DFT results

- O vacancy with 2 added H near the interface of Al2O3 on As-terminated GaAs(001), located 1.8 Å into the amorphous Al2O3 film from interface 1, the upper As-terminated (001) GaAs surface: HISS (remark: one site in one model; shallow levels aren't counted) stable charge from the valence band maximum to the conduction band minimum of GaAs 0.00 e